DFT results

PBE predicts that Ni$_3$Ta [Pmmn] (uniaxially strained by -2.4% along [010]) has a distance from nickel to the furthest atom in its first coordination sphere of 2.705 Å and a mean transverse normal strain of 0.661 %.

PBEsol gives AlAs$_5$GaIn$_3$ [Cm] (+1% strain along the [010] axis, no transverse cell relaxation) (remark: doubtful: the gap is so narrow that the bands may be crossed or inverted) a theoretical E$_{gap}$ of 0.09 eV.